Simulation summary

[r²SCAN+rVV10 with HSE06 band edges] In2AsP in I-42d, missing As atom (v_As) (remark: further charges may be stable): charge-state transition level (-/+) referenced to the VBM = 0.75 eV, charge-state transition level (-/+) under the CBM = 0.16 eV
[r²SCAN+rVV10 with HSE06 band edges] wurtzite CdS in P63mc, H interstitial defect (H_i): charge-state transition level (-/+) referenced to the VBM = 1.96 eV, charge-state transition level (-/+) under the CBM = 0.27 eV
[r²SCAN+rVV10] ZnIn3AsTe4 in P1, (013) surface, ending in InTe2 over ZnIn2AsTe, from the bulk band edges: electron affinity = 4.3 eV
[r2SCAN meta-GGA] In2O3, Fe_i diffusion, bixbyite, +3 charge state, unpaired electrons: 5 (remark: this method missed its lab check): barrier to long-range migration in 3D = 1.07 eV
[HSE06 hybrid DFT] Y2CaS4 in Pnma, S-site Cl (Cl_S), on the 4c site with fractional coordinates (0.03, 0.25, 0.88) (remark: further charges may be stable): charge-state transition level (0/+) referenced to the VBM = 2.43 eV, charge-state transition level (0/+) under the CBM = 0.03 eV
[r2SCAN meta-GGA] BiYO4 in P2/c, (001) facet, terminated by a half-occupied layer of O over a half-occupied layer of O, O and YBi, from the bulk band edges: electron affinity = 6.7 eV
[r²SCAN on a learned potential's paths] C-type Y2O3, Y vacancy (v_Y) diffusion, ion charge: 3, path: the easiest: Em = 2.41 eV
[r2SCAN meta-GGA] NiPt2O6 in P-31m: magnetization = 0.49 T, P(EF) = -99 %
[HSE06 hybrid DFT] AlLaO3, migration of the N_O–v_O pair, rhombohedral, +1 charge state (remark: this method missed its lab check): barrier to long-range migration in 3D = 1.21 eV
[HSE06 hybrid DFT] beta-Si3N4, Si-H pair (Si_N–H_i): metastable charge-state transition level (2-/-) referenced to the VBM = 3.99 eV, metastable charge-state transition level (2-/-) under the CBM = 1.78 eV
[r²SCAN+rVV10] C6H5Ag2BrO5S in P21/c: H–O nearest-neighbor distance = 0.98 Å, H–C nearest-neighbor distance = 1.08 Å, C–O nearest-neighbor distance = 1.32 Å, minimum C–C interatomic distance = 1.38 Å, O–S nearest-neighbor distance = 1.46 Å, C–Br nearest-neighbor distance = 1.90 Å
[DD-RSH-CAM] ZnCdTe2 in Cm, Cd-site In (In_Cd), Wyckoff site 2a, x = 0, y = 0, z = 0: charge-state transition level (-/+) referenced to the VBM = 1.96 eV, charge-state transition level (-/+) under the CBM = 0.33 eV
[r²SCAN with HSE06 band edges] Cu6BaGe2S8 in Pbcm, missing Cu atom (v_Cu), lattice site 8e (0.44, 0.59, 0.55), growth environment where the defect forms most readily: defect formation energy at mid-gap = 0.14 eV
[r²SCAN with HSE06 band edges] ZnCd2MgO4 in Imma, Mg-on-Zn antisite defect (Mg_Zn), in the growth limit that most favours this defect (remark: Its formation energy is below zero at every Fermi level, so either the crystal takes up this defect in bulk, or a competing phase that would limit it isn't listed): E_f(q = +2, EF = E_VBM) = 0.71 eV, E_f(q = 0, EF = E_VBM) = -0.22 eV
[r2SCAN meta-GGA] SnCaO2S in P4mm, (100) facet, terminated by a half-occupied layer of SnOS over CaO: γ_surf = 1.1 J m⁻²
[r2SCAN meta-GGA] WTaB in Cmcm, (110) facet, terminated by a half-occupied layer of W over B: electron work function = 4.3 eV
[r2SCAN meta-GGA] Al2YbGe2 in P-3m1, (0001) facet, terminated by Al over Ge: isotropic part of the surface stress tensor (positive for tension) = 0.5 N/m
[r²SCAN+rVV10] CdRb2Cl4 in I4/mmm, (001) facet, terminated by Cl over Rb, from the bulk band edges: electron affinity = 2.5 eV
[r²SCAN with HSE06 band edges] Bi2CaO4 in C2/c, missing O atom (v_O), Wyckoff site 8f, x = 0.1, y = 0.06, z = 0.28 (remark: further charges may be stable): N_unpaired (q = +2) = 0.00, N_unpaired (q = +1) = 1, N_unpaired (q = 0) = 0.00
[HSE06 hybrid DFT] HfI4 in C2/c, Sc on Hf's site (remark: further charges may be stable): charge-state transition level (0/+) referenced to the VBM = 0.28 eV, charge-state transition level (0/+) under the CBM = 2.58 eV, charge-state transition level (-/0) referenced to the VBM = 0.78 eV, charge-state transition level (-/0) under the CBM = 2.08 eV
[r2SCAN meta-GGA] Cu1.5Ag1.5PS4 in Pmn21, randomly mixed alloy: formation enthalpy = -0.3 eV atom⁻¹
[r2SCAN meta-GGA] delta-Y2S3 in P21/m, S and Y on each other's sites, charge: 0 (remark: ends as another defect, in which an exchanged atom lies far from the site that it was given): formation energy of a close antisite pair = 7.88 eV
[r²SCAN with HSE06 band edges] GaMg2SbN4 in Pmn21, missing N atom (v_N), Wyckoff site 2a, x = 0, y = 0.34, z = 0.13 (remark: further charges may be stable): ZPL of the conduction-band-to-defect transition (initial charge state +2) = 2.48 eV, Franck–Condon relaxation energy on electron trapping by the +2 charge state = 0.64 eV, ⟨ħω⟩ (e⁻ capture, initial q = +2) = 49 meV, lower limit of the Huang-Rhys parameter for electron capture at q = +2 = 13.2, classical ΔEb for nonradiative electron capture at charge +2 = 1.30 eV, peak emission energy Eem for electron capture at charge +2 (if radiative) = 1.83 eV
[HSE06 hybrid DFT] monoclinic HfO2 in P21/c, C on O's site next to F on O's site (remark: C_O–F_O(+5) may not be converged): binding energy Eb (C_O⁴⁺ + F_O⁺ -> (C_O–F_O)⁵⁺, > 0 is attractive) = -0.98 eV
[r2SCAN meta-GGA] Cu3SrO4 in Cmmm, (120) facet, terminated by Cu3SrO4 over Cu3SrO4: γ_surf = 1.2 J m⁻²
[r2SCAN meta-GGA] Ti2Co2Ir2GaAl in P-4m2, (101) surface, ending in 2 Co over GaAl and, on the other side, ending in 2 Ti over 2 Ir: mean specific surface energy = 2.43 J m⁻², average isotropic surface stress (positive = tensile) = 1.6 N/m
[r²SCAN+rVV10] NiPS3 in C2/m, neutral missing Ni atom (v_Ni), μ_Ni at the Ni-rich limit: formation energy = 2.6 eV
[r2SCAN meta-GGA] Ba6Si2O in P21/c, (010) facet, terminated by Ba over Ba and Si, from the bulk band edges: electron affinity = 1.8 eV
[HSE06 hybrid DFT] Si, Ca_i diffusion, diamond-cubic, +2 charge state: barrier to long-range migration in 3D = 1.64 eV
[r²SCAN+rVV10 with HSE06 band edges] In2Ag2Te3S in C2, Te-on-S antisite defect (Te_S), in the growth limit that most favours this defect: defect formation energy at mid-gap = -0.10 eV
[r²SCAN+rVV10] HfNBr in R-3m: layer exfoliation energy = 16.9 meV/Å^2, E_exf per atom = 32 meV atom⁻¹, depth of the monolayer valence band maximum below the vacuum level = 6.55 eV
[r²SCAN+rVV10 with HSE06 band edges] Zn4P6S18 in C2/m, S-site F (F_S), 8j site at (0.08, 0.35, 0.34): zero-phonon line for hole capture in charge state -1 = 1.40 eV, Franck–Condon shift for hole capture at charge -1 = 0.66 eV, mean phonon energy Eph for capture of a hole by the -1 charge state = 21 meV, Huang–Rhys factor (lower bound) for hole capture in the -1 charge state = 30.9, classical hole capture barrier (q = -1) = 0.21 eV, Eem (radiative h⁺ capture, initial charge -1) = 0.74 eV